First-principles data

formula; system; method; remark; isotropic component of the ¹⁷O hyperfine tensor [MHz]; principal value of A(¹⁷O) with the smallest magnitude [MHz]; intermediate-magnitude principal component of the oxygen-17 hyperfine interaction [MHz]; ¹⁷O hyperfine coupling Azz (largest-magnitude principal value) [MHz]
amorphous InGaZnO4; "O atom (neighbours Ga at 1.85 Å (which has 4 O), Ga at 1.95 Å (5 O), In at 2.11 Å (4 O); 2.51 Å from the defect) at an O vacancy (charge +1; the missing O was bonded to 3 In and 1 Ga; nearest metals In at 2.1 Å, In at 2.2 Å, In at 2.3 Å, Ga at 2.3 Å and Ga at 3.3 Å)"; HSE06 on r2SCAN geometries; "not checked against measurements; a learned potential made the glass; it may ionize in a larger cell; this form is never the stable one in HSE06"; -67.1; -60.6; -60.7; -79.9